Calculated properties

Task: estimate the DFT-PBEsol result for LaNiGa2 (space group Cmmm, orthorhombic) (at 12 GPa).
Answer: lattice parameter along the a axis 4.058 Å, lattice parameter b 16.97 Å, cell length c 4.014 Å, theoretical density 8.097 g/cm^3, average nearest-neighbor distance 2.523 Å and shortest La–neighbor distance in the first coordination shell 3.078 Å